r2SCAN+rVV10 predicts that BaTcO4I [C2/m, No. 12] has a m_e* (2° from [001]) of 3.0 m₀, an effective mass of electrons along the crystallographic b axis of 13 m₀ and a m_e* at 2° from the (100) plane normal of 28 m₀.
r2SCAN meta-GGA predicts that Ca2La3Ir2 [C2/m, No. 12] has a mean atoms-in-molecules (AIM) basin volume for Ca of 18.5 Å³, a mean atoms-in-molecules (AIM) basin volume for La of 32.4 Å³ and a mean atoms-in-molecules (AIM) basin volume for Ir of 39.6 Å³.